According to DFT (PBEsol), Zn3Hg5S8 (#6) (lattice fixed to that of Zn3Cd5S8) has a calculated minimum vertical band gap of 0.176 eV.

Measurements on unstrained ZnSiAs2 (chalcopyrite, I-42d) find a smallest direct gap of 2.13 eV (298 K). According to HSEsol, chalcopyrite ZnSiAs2 (I-42d) (-2.4% biaxial strain in the (110) plane) has a calculated minimum vertical band gap of 1.412 eV.

According to HSE06 hybrid DFT, Mg2Cd6S5Se3 (P3m1) has a calculated minimum vertical band gap of 1.905 eV.

According to HSE06 hybrid DFT, BaMgO2 (#129) has a calculated minimum vertical band gap of 4.394 eV.

According to HSE06+D3, C6H4S4 (#2) (at 1.5 GPa) has a calculated minimum vertical band gap of 2.575 eV and a hole eff. mass (directional harmonic avg.) of 2.265 m₀.

As measured, SnO2 (P42/mnm) has a band gap of 3.6 eV (tetragonal). According to r2SCAN meta-GGA, tetragonal rutile tin dioxide has a calculated minimum vertical band gap of 1.733 eV.

According to HSEsol, GaSbSe3 (#9) has a calculated minimum vertical band gap of 1.354 eV.

According to HSE06+D3(BJ), 3R-Lu2CCl2 (uniaxial strain ∥ [1-100]: +2%, transverse dimensions constant) has a calculated minimum vertical band gap of 1.868 eV.

At the HSE06+D3(BJ) level, C4H8I4Sn (#114) (at 3 GPa) shows a calculated minimum vertical band gap of 3.993 eV.

At the HSE06 hybrid DFT level, AgAlO2 (P63/mmc) (+2.4% biaxial strain in the (11-20) plane, other dimensions held) shows a calculated minimum vertical band gap of 3.679 eV, a median optical excitation energy of 6.598 eV, an E(ε) − E(0) of 16.63 meV/atom and a direction-averaged in-plane stress σip (positive for tension) of 9.828 GPa.

At the WC level, LaY2O4I (#123) shows a calculated minimum vertical band gap of 2.086 eV.

According to rev-vdW-DF2, In2Ga4Te5Se (#8) (ε_biax = -1.5% in the (010) plane) has a calculated minimum vertical band gap of 0.480 eV.

At the rVV10 level, C4H7N3S2 (#14) (remark: doubtful: the cells may differ in a second way, such as a distortion that only some of them made, so their differences needn't come from the stated change) shows a calculated minimum vertical band gap of 1.157 eV.

According to optPBE-vdW, Ga3Al2P4As (#160) (lattice fixed to that of Ga3Al2P4Sb) has a calculated minimum vertical band gap of 0.889 eV.

At the HSE06 hybrid DFT level, Mg2PbZnTe4 (#6) (+0.5% axial strain in the [100] direction) shows a calculated minimum vertical band gap of 2.088 eV and a median optical excitation energy of 4.701 eV.

According to HSE06+D3, HfZrSn2S8 (#10) (sheared by +2.25% between the [100] and [010] axes) has a calculated minimum vertical band gap of 1.687 eV, an E(ε) − E(0) of 1.499 meV/atom and a shear stress component of 0.909 GPa.